First-principles data

trigonal Ir7Rh2 (P-31m) by HSE06 -> compression modulus 376 GPa
Po3TeCl4 (Cm) by rVV10 -> compression modulus 19 GPa
monoclinic GeSeSO8 (Cm) by rVV10 -> compression modulus 22 GPa
tetragonal InAg6Al (P4/mmm) by PBEsol -> compression modulus 112 GPa
monoclinic VPtGe (P2_1/m) by HSE06 -> compression modulus 210 GPa
tetragonal BaSrCl4 (P4/nmm), superlattice, 2/2 stacking by LDA -> compression modulus 43 GPa
tetragonal Sn2PbSi5 (P-42m) by PBEsol -> compression modulus 64 GPa
tetragonal CaVNiAs2 (I-4m2) by PBEsol -> compression modulus 74 GPa